We ran PBE0-D3(BJ)//ωB97X-D3(BJ) (ωB97X-V for some structures) on the gas-phase ligand-exchange reaction WHBr4 + SiH4 → WH2Br3 + SiH3Br (remark: not checked against measurements; strong spin-orbit coupling is left out) and found that its enthalpy of the doublet transition state relative to the separated reactants at 298 K is 37.0 kJ mol⁻¹.
When the band of the scissor of SH2 bonded to Zn (3 modes per cell) at the reacting site before the step S-H* + SiMe3(NMe2) → S-SiMe3* + HNMe2 on mixed adlayer of H2S, SH and H on sphalerite-structure ZnS(110), formed by adsorbing one molecule per top-layer Zn and dissociating a third of the molecules (in-plane cell area of 1.2 nm²) is calculated with DFT-PBEsol (remark: not checked against measurements; rough, from few k-points), the integrated IR absorption intensity per cell, summed over both in-plane polarisations is 370 km/mol.
When a Si atom (bonded to 4 N at 1.71 to 1.87 Å; 1.9 Å from the defect's centre; 1.2 Å into the amorphous Si3N4 from the interface at the N face (000-1) of Al0.25Ga0.75N) at an N dangling bond (backed by two Ga and one Al) (charge -1; 0.7 Å into the Al0.25Ga0.75N from the interface at the N face (000-1) of Al0.25Ga0.75N) in a stack of Si3N4/Al0.25Ga0.75N system (polar Al0.25Ga0.75N orientations) is calculated with PBEsol ΔSCF on HSE06 geometries (remark: atoms' shifts narrowly missed their lab check; one small model of the interface; the defect has rebonded away from its first site; the frozen core made Si's shifts 12% too large in test molecules), the core-level shift (CLS) of Si 2p from its mean binding energy inside the pristine (defect-free) amorphous Si3N4 is -0.53 eV, the initial-state Si 2p CLS vs. the mean line of the defect-free a-Si3N4 interior is -0.45 eV and the core-hole screening part of the silicon 2p XPS peak shift from the mean position inside the defect-free amorphous Si3N4 layer is -0.08 eV.
When the reaction Ge-S + H2 → Ge-H + H-S of one molecule with one Ge-S bond in a-GeS2 (site selected as typical, Ge–S distance 2.22 Å, first shell of 4 S for the attacked Ge and 2 Ge for the leaving S, Ge–S–Ge = 106°) is calculated with r2SCAN+rVV10 (remark: barely checked against measurements; a learned potential made the glass; probably about 0.2 eV too low, to judge by coupled cluster on molecules), the relative TS energy ΔE_TS (w.r.t. the gas-phase reactant and guest-free glass) is 1.98 eV and the energy barrier relative to the most stable pre-reaction complex at the bond is 2.06 eV.
We ran DFT-r2SCAN on the Ti_Nb + O_i defect complex in Nb (space group Im-3m) (108-site cell, d_pair = 2.15 Å, 4 host neighbors in common, CN(O–Nb) = 5) and found that its nearest O–Nb separation is 2.06 Å.
When the gas-phase dissociative electron attachment e⁻ + MgCp(vinyl) → MgCp + C2H3⁻ is calculated with B2GP-PLYP-D3(BJ)//ωB97X-D3(BJ) (remark: not checked against measurements), the thermodynamic threshold energy at 0 K is 2.47 eV.
When the reaction Ir(MeCp)(cod)* + O* → Ir(cyclo[C(CH2)CHCHCHCH])(cod)* + OH* on Ir(111) precovered with 7.4 O per nm² (1.61 nm² cell, cod: 1,5-cyclooctadiene) is calculated with harmonic transition-state theory on rev-vdW-DF2 (remark: this method missed its lab check on clean surfaces' barriers; includes a transfer of charge that depends on the cell, and is probably overstated; the barrier may be too high, as the path starts above the reactants' lowest state; may be too fast, as any rise to the separated fragments isn't counted), the log10 of the forward reaction rate per site in s⁻¹ at unit coverages and 200 °C is 2.6, the log10 of the forward reaction rate per site in s⁻¹ at unit coverages and 300 °C is 4.3 and the log10 of the forward reaction rate per site in s⁻¹ at unit coverages and 400 °C is 5.6.
We ran r2SCAN+rVV10 on the reaction Ge-O + NH3 → Ge-NH2 + H-O of one molecule with one Ge-O bond in a-GeO2 (with the molecule sitting beside a single 1.76 Å bond picked because its product lies low, unreacted, with 4 O on the attacked Ge and 2 Ge on the leaving O at 142° to the bond) (remark: a learned potential made the glass) and found that its Bader charge on the attacked Ge atom is 2.51 e, its leaving O Bader charge is -1.26 e, its Bader charge on the N atom of the molecule is -1.30 e and its net atomic charge of the transferred H from Bader analysis is 0.48 e.
When Hf migration by the vacancy mechanism in Ni3Si (space group Pm-3m) (starting from Hf on Ni's site and a vacancy of Ni, whose lowest pair has Hf moved to Si's site) is calculated with RPBE on r2SCAN geometries (remark: not checked against measurements; the host rearranges differently round the pair and the lone vacancy), the impurity–vacancy binding energy (positive if attractive) is 0.45 eV.
When a Cl atom (in Cl3Ti; bonded to Ti; one of 3 alike) of the adsorbed product of the step TiCl4 → TiCl3* + Cl* on clean InP(110) surface (coverage 0.68 × 10¹⁴ cm⁻²) is calculated with HSE06 ΔSCF on r2SCAN+rVV10 geometries (remark: its lab check passed, but had no case like this; the product may have lower forms), the Cl 2p3/2 binding energy (referenced to the vacuum level of the adsorbate-free surface, calibrated to one measured line) is 204.50 eV.
We ran r2SCAN + harmonic transition-state theory on a Ga dangling bond back-bonded to three N atoms near the interface of SiO2 on the polar faces of Al0.25Ga0.75N (0.6 Å into the Al0.25Ga0.75N from interface 1, the metal face, (0001), of Al0.25Ga0.75N against SiO2, total charge 0, reaction: Ga-F + H2O → Ga-OH + HF) (remark: one path at one site in one model; only H's modes are counted, with one too many at the saddle; no tunnelling; not checked against measurements) and found that its H/D KIE for the forward step at 125 °C is 1.1 and its H/D KIE for the forward step at 400 °C is 1.0.
We ran RPBE//rev-vdW-DF2 on SiF* + H* ⟶ HF* + Si* over the Si termination of HfSi(210) (axes b < c < a) (remark: not checked against measurements) and found that its reaction energy relative to isolated adsorbed species, without coadsorbate interactions is 0.55 eV.
When the band of the symmetric N-C stretch of CH3 bonded to N (the lower in wavenumber of 2 such; one mode per cell) at the reacting site after the step Hf-O-H* + SiH(NMe2)3 → Hf-O-SiH(NMe2)2* + HNMe2 (earlier: HfCl4 binds at O-H and loses Cl as HCl, then H2O replaces the grafted group's Cl with OH, releasing HCl (three times)) on α-cristobalite SiO2(101) with 4.9 single silanols per nm² (1.6 nm² cell) is calculated with rev-vdW-DF2 (remark: not checked against measurements; the product may have lower forms), the absolute IR intensity A per cell (E-field perpendicular to the surface) is 0.0 km/mol.
We ran r2SCAN+rVV10 on the reaction Br* + H* → HBr(g) (recombinative desorption) at two neighbouring top atoms (Si-Br and Si-H) on otherwise H-covered Si(111) (1.15 nm² cell) (remark: this method missed its lab check on barriers; the products lie above the transition state; the saddle covers only part of the step) and found that its energy barrier is 2.99 eV and its overall kinetic barrier (largest E_later − E_earlier over all pairs of states, counting desorption) is 3.29 eV.
When a potassium atom occupying an aluminum lattice site in RuAl (space group Pm-3m) is calculated with DFT-r2SCAN, the K Bader charge is 0.44 e, the local magnetic moment on K is 0 μ_B, the Ω_rel is 10.6 Å^3, the nearest K–Ru separation is 2.68 Å and the nearest K–Al separation is 3.03 Å.
We ran DFT-HSE06 on a pair made of a vacancy on the oxygen sublattice and a zinc atom occupying a gallium lattice site in beta-Ga2O3 (charge 0, spin 1/2, on the O site with 3 Ga at a mean 1.91 Å and the Ga site with 6 O at a mean 2.00 Å, about C1 symmetry, nucleus: O with 3 Ga at 1.84 to 1.95 Å, 1.85 Å from the atom with the most spin) (remark: this charge is never the stable one) and found that its spin-up minus spin-down p occupation in the atom's PAW sphere is 0.049 electrons.